The reaction N-H* + HfCl4 → N-HfCl3* + HCl (first ligand exchange) on aminated monoclinic HfO2(001), with 3.8 bridging NH2 and 3.8 bridging OH per nm² (1.06 nm² supercell) was studied in RPBE//r2SCAN+rVV10 (remark: r2SCAN+rVV10 missed its lab check on barriers; other bonds change too; the path ends above the lowest product, and the step's own rise may be far lower), where its ΔE‡_overall, largest rise from any state to a subsequent one, desorption step included equals 1.85 eV.